First-principles data

When a freestanding 0.41 nm (112̄0) film of ruthenium (P6₃/mmc, No. 194) (d = 3 ML, current parallel to [11̄00], T = 300 K) is calculated with PBEsol + non-self-consistent spin-orbit coupling on rescaled r2SCAN geometries (remark: not checked against measurements; functionals differ widely on its moments), the ballistic conductance per unit width at E − E_F = -0.2 eV is 3.12 G₀/nm, the ballistic conductance per unit width at E − E_F = -0.1 eV is 4.32 G₀/nm, the ballistic conductance per unit width at E − E_F = +0.1 eV is 6.06 G₀/nm and the ballistic conductance per unit width at E − E_F = +0.2 eV is 6.94 G₀/nm.
We ran HSE06 ΔSCF on r2SCAN+rVV10 geometries on an O atom (in ClMoO2; bonded to Mo, and to Ti of the surface) of the adsorbed product of the step O-H* + MoO2Cl2 → O-MoO2Cl* + HCl on OH-terminated anatase TiO₂(001) (4.7 terminal OH nm⁻²) (at a coverage of 0.78/nm²) (remark: not checked against measurements; the real surface's full reconstruction is left out; the product may have lower forms) and found that its O 1s binding energy shift relative to O bonded to Mo in gas-phase MoO₂Cl₂ is -2.17 eV.
We ran hybrid DFT (HSE06) on H interstitial in amorphous In-Zn-O (In:Zn = 1:5) (N = 150 atoms, sample 5, E_F − E_CBM = 0, with respect to ½H₂) (remark: a learned potential made the glass; not checked against measurements) and found that its ΔE_f of the most stable configuration among the sites, q = +1 is -1.00 eV and its formation energy at the energetically preferred site for net charge -1, taking only the hydride form for the -1 state is 0.79 eV.
When one In atom on free-standing monolayer 1T-HfSe2 with two Se vacancies, one in each face and as close as they can be is calculated with HSE06+rVV10 on r2SCAN+rVV10 geometries (remark: the same calculation in r2SCAN+rVV10 missed its lab check; the empty opening is metastable), the binding energy at the global-minimum site with respect to the free atom, positive if bound is 2.39 eV and the ΔE at the most stable site, relative to an adatom on the defect-free sheet is -0.20 eV.
We ran HSE06 on r2SCAN+rVV10 geometries on rock salt GaN with Be on 6.25% of the cation sites and compensating vacancies on 2.08% of the N sites (stress-free, one quasi-random Ga45Be3N47 cell) (remark: not checked against measurements) and found that its E_VBM − E_VBM(wurtzite), aligned at the anions is 0.13 eV and its conduction band minimum relative to that of the wurtzite phase, anion-aligned is 0.10 eV.
When K on Sn's site in rutile SnO2 (P42/mnm) (with the pure elements as reservoirs) is calculated with r2SCAN with HSE06 band edges + a polaron self-interaction correction (remark: not checked against measurements), the formation energy ΔE_f with the Fermi level at the center of the bandgap is 9.51 eV and the equilibrium charge state for a mid-gap Fermi level is -2 e.
When the gas-phase reaction Y(OiPr)3 → YH(OiPr)2 + Me2CO is calculated with ωB97M(2)//PBE0-D3(BJ) (remark: not checked against measurements), the enthalpy of reaction at 298 K is 229.3 kJ/mol.
When the gas-phase abstraction Ni(tmeda)Cl2 + OH → Ni(CH3N(CH3)CH2CHN(CH3)CH3)Cl2 + H2O (tmeda: tetramethylethylenediamine) is calculated with transition-state theory with Eckart tunneling on PBE0-D3(BJ)//ωB97X-D3(BJ) (remark: not checked against measurements; spin-contaminated), the common logarithm of the high-pressure limiting rate coefficient in cm³ molecule⁻¹ s⁻¹ at 100 °C is -16.3, the common logarithm of the high-pressure limiting rate coefficient in cm³ molecule⁻¹ s⁻¹ at 200 °C is -15.8, the common logarithm of the high-pressure limiting rate coefficient in cm³ molecule⁻¹ s⁻¹ at 300 °C is -15.4 and the common logarithm of the high-pressure limiting rate coefficient in cm³ molecule⁻¹ s⁻¹ at 400 °C is -15.1.
We ran ωB97X-D3(BJ) on gaseous Ni(CH2CHCH2)(NH2NH) and found that its μ is 2.89 D.
When the etch step (*Si)SiCl3 + HCl(g) → *SiH + SiCl4(g) (HCl breaking the last Si-Si back bond; once the site has reacted with 2 Cl2) on Si0.5Ge0.5(100)-(2×1), with one Cl on each dimer atom (1.22 nm² cell) is calculated with HSE06-D3(BJ)//r2SCAN+rVV10 (remark: r2SCAN+rVV10 missed its lab check on barriers; a barrierless path may exist; a higher saddle may lie on the way; includes the strain of a crowded layer; one random arrangement of the alloy; other bonds change too; the saddle covers only a later part of the step), the activation energy referenced to the starting configuration of the path is 1.07 eV and the transition-state energy relative to the separated reactants is -0.05 eV.
We ran HSE06 on r2SCAN geometries on a Ga atom (with a share of the trapped electrons; neighbours O at 1.87, 1.89 and 1.90 Å; nearest metal In at 2.57 Å; 3.64 Å from the defect) at interstitial H (charge -1; as a hydroxyl; nearest metals Ga at 2.3 Å, In at 2.7 Å, Ga at 2.9 Å, In at 2.9 Å and Ga at 2.9 Å) in a-In–Ga–Zn–O with cation ratio In:Ga:Zn = 2:2:1 (remark: such values missed their lab check; a learned potential made the glass; metals trap two of the electrons, and in HSE06 such forms are almost never as stable as charge +1) and found that its ⁷¹Ga quadrupole coupling constant (C_Q) is -22.1 MHz and its η (EFG) is 0.47.
We ran r2SCAN+rVV10 + harmonic transition-state theory on rescaled rev-vdW-DF2 geometries and vibrations on outward hopping of H at the Sc termination of ScSi(010) (axes c < a < b, 1.7 H atoms/nm², from its most stable site up to 2.15 Å deep to that on the surface, no tunneling) (remark: not checked against measurements) and found that its decimal logarithm of the rate constant k in reciprocal seconds at 200 °C is 6.3, its decimal logarithm of the rate constant k in reciprocal seconds at 300 °C is 7.5 and its decimal logarithm of the rate constant k in reciprocal seconds at 400 °C is 8.3.
We ran hybrid DFT (HSE06) on an O vacancy near the SiO₂/Si₀.₇₅Ge₀.₂₅(110) interface, with Si₀.₇₅Ge₀.₂₅ strained to Si (a-SiO₂ side, 5.5 Å from interface 2, site with 2 Si nearest neighbors) (remark: one site in one model) and found that its net spin magnetic moment in charge state +2 is 0.00 μB and its shortest Si-Si distance across the vacancy in charge state +2 is 5.02 Å.
When one H2O molecule in amorphous SiO2 (at one cell's bottleneck, centred 2.11 Å from the nearest atom of the undisturbed glass, closest contact H to O 1.79 Å) is calculated with transition-state theory on r2SCAN+rVV10 (remark: this method missed its lab check on average over such films; a learned potential made the glass; may hold only below about 10^5 Pa; uncertain by an order of magnitude or more; a real film may be far more permeable), the log10 of that cell's dilute-gas permeability in mol/(m s Pa) at 25 °C is -19.0.
When ZnO in the P63mc structure containing 5.9×10²⁰ magnesium impurities per cubic centimeter on 1.39% of the zinc lattice positions (periodic dopants in charge state q = 0, undoped lattice parameters from r2SCAN, w/o SOC) is calculated with LAK on r2SCAN geometries (remark: not checked against measurements), the doped-to-undoped conduction band velocity ratio at the filling level for one electron per dopant, corrected for supercell band folding is 1, the spectral weight of the unfolded conduction band at the level corresponding to one electron per dopant is 100 %, the fraction of conduction-band weight on magnesium at the level one electron per dopant would fill to is 0.2 % and the projection of the pristine host conduction band onto the atom the dopant replaces, at the Fermi energy assuming one electron per dopant is 0.7 %.
We ran vdW-DF2 on HI adsorbed on bare Ir(111) (coverage 0.98 per nm², intact) (remark: the same calculation in r2SCAN+rVV10 missed its lab check; at best metastable, as a reacted form is lower in r2SCAN+rVV10) and found that its adsorption energy (negative if bound) is -0.33 eV.
When an excess Ru atom dissolved in P-doped SiO2 glass with P:Si of 1:8 (net charge -1, mean of per-cell minimum-energy sites) is calculated with DFT (r2SCAN) (remark: the glass is a bond-switching model), the Bader partial charge of ruthenium is 0.45 e and the net magnetic moment (spin) is 1 μB.
We ran hybrid DFT (HSE06) on interstitial H near the interface of nitrided SiO2 on 4H-SiC(11-20) (3.8 Å into the 4H-SiC from interface 2, bonded to 1 C + 1 Si at charge +1, bonded to 3 Si at charge -1) (remark: one site in one model) and found that its net spin magnetic moment in charge state -1 is 0.00 μB, its length of the shortest bond formed by the H atom, with Si, charge state -1 is 1.744 Å and its IAO charge of the H atom, charge state -1 is -0.31 e.
When the gas-phase dissociative electron attachment e⁻ + SnMe2(NMe2) → SnMe2 + NMe2⁻ is calculated with ωB97M-V//ωB97X-D3(BJ) (remark: not checked against measurements), the thermodynamic threshold (T = 0 K) is 1.07 eV.
We ran r2SCAN+rVV10 on the reaction Ru(chd)(CO)3 → RuC9H8O3(NH2)* (in which the surface's Si-N bond parts, with what it took from the surface in brackets; Ru(chd)(CO)3 = tricarbonyl(1,3-cyclohexadiene)ruthenium) at a full inhibitor layer of acetylacetone (enol) (bound by Hacac + NH2* → C5H7O2* + NH3; 3.4 per nm²), less one molecule per cell, on amorphous Si₃N₄ surface with 4.3 NH₂ nm⁻² and 4.3 NH nm⁻² (lateral cell area: 1.16 nm²) (remark: one patch of a glass that a learned potential made; the slab has a lower form) and found that its TS bond length of the reacting O–Si pair is 1.74 Å, its TS bond length of the reacting C–N pair is 1.33 Å and its TS bond length of the reacting Si–N pair is 2.38 Å.
We ran PBE0-D3(BJ)//ωB97X-D3(BJ) on the gas-phase dissociative ionization e⁻ + IrCp(CO)(NMe3) → IrCp(NMe3) + CO⁺ + 2 e⁻ (remark: not checked against measurements) and found that its thermodynamic threshold (T = 0 K) is 17.01 eV.
When a cluster of 4 copper atoms on the (100) face of silicon (2×1 reconstruction), with one NH₂ and one H coadsorbed on every dimer and all NH₂ lined up on one side of the row (most stable structure located, not reacted with the substrate) is calculated with DFT (PBEsol) (remark: the same calculation in r2SCAN+rVV10 missed its lab check; an atom lies within the surface; rests on an intact structure that is metastable against reacting with the surface), the E_f/atom, referenced to the bulk metal is 1.01 eV, the cluster binding energy per atom with respect to atoms in vacuum (> 0 if bound) is 3.07 eV and the E_frag (2 + 2 atoms, fragments adsorbed) is 0.92 eV.
We ran optB88-vdW//r2SCAN+rVV10 on the reaction O-H* + HfCpCl3 → O-Hf(C5H5)Cl2* + HCl (HfCpCl3 = trichloro(cyclopentadienyl)hafnium) on a-HfO₂ with an OH site density of 6.7 sites/nm² (lateral cell area: 1.19 nm²) (remark: not checked against measurements; one patch of a glass that a learned potential made) and found that its reaction energy between isolated reactants and isolated products is -1.05 eV.
We ran B3LYP-D4/C-PCM with 12 explicit outer waters on the ZnCl₃(OH)²⁻ ion in water solution (tetrahedral, S = 0) and found that its mean bond length ⟨Zn–Cl⟩ is 2.339 Å, its average Zn–O(hydroxide) bond length is 1.947 Å, its number of solute–outer water hydrogen bonds with the solute as donor is 1 and its number of HOH···solute hydrogen bonds from the outer waters is 8.